Compound	Symmetry	Case	Method	Remark	Result
Ba2CoN2	I4/mmm	(001)-oriented surface, slab thickness = 6.3 Å	HSE06	-	max. atomic spin moment m_s 0.933 μB
β-BiFeO3	Pnma	-	PBEsol+DMFT	not the ground state	largest persistent d-electron local moment in the paramagnet 4.695 μB; maximum equal-time d-shell moment 4.723 μB
CaCu6As2	P4/mmm	neutral vacancy on the arsenic sublattice (V_As), relative to the pure elements, supercell of 36 atoms	r²SCAN+D4	doubtful: it includes the strain energy of another functional's geometry	defect formation enthalpy ΔH_f 1.48 eV
CrV2MoN4	P3m1	-	r²SCAN	-	stiffness matrix element C33 843.4 GPa; stiffness matrix element C44 263.9 GPa; polycrystalline Poisson's ratio ν (Hill average) 0.212; v_L (polycrystal) 9.837 km/s; transverse wave speed c_T in a polycrystalline solid 5.948 km/s; Debye temperature (elastic) 950.2 K
Ba2TiSe4	I4/mmm	(100)-oriented surface, slab thickness = 7.4 Å	PBEsol	doubtful: the cell's symmetry or starting geometry may have kept it from a lower structure	E_vac − E_CBM 4.16 eV
CsBeF3	P212121	(001)-oriented surface, slab thickness = 6.5 Å	LDA	-	ionization potential (IP) 7.41 eV
MgCd4S3Se2	P1	neutral Se vacancy (site 2 of 2), 30-atom cell, from the pure elements	AM05	doubtful: it includes the strain energy of another functional's geometry	defect formation enthalpy ΔH_f 2.69 eV
YGaSc4Al4N10	C2	-	LDA	doubtful: it includes the strain energy of another functional's geometry	ΔH_f -1.93 eV atom⁻¹
Mg2SeTe	P4/mmm	Sb substituting for Te, 1 in 8	HSE06	doubtful: it includes the strain energy of another functional's geometry	substitutional energy 2.50 eV
Sc3Co2In4	P-6	neutral antisite cobalt on the scandium sublattice (Co_Sc), 27-atom simulation cell	r²SCAN	-	DOS within ~0.4 eV of E_F 0.550 states/eV per atom; spin polarization near E_F -17.34 %; total spin moment per cell 4.944 μB; max. atomic spin moment m_s 1.932 μB
HfPtAl	P-62m	(10-10)-oriented surface, slab thickness = 6.1 Å	r²SCAN	-	work function Φ 4.01 eV
Y2Rh2Au	P4/mbm	-	MACE-MPA-0 (machine-learned potential)	-	incompressibility 106 GPa